Computed values

Compound	Space group	Functional	Energy above hull [meV/atom]	Cohesive energy [eV/atom]	Density [g/cm³]
In2SiF6	P-3m1, No. 164	DFT (r2SCAN)	19	4.38	4.43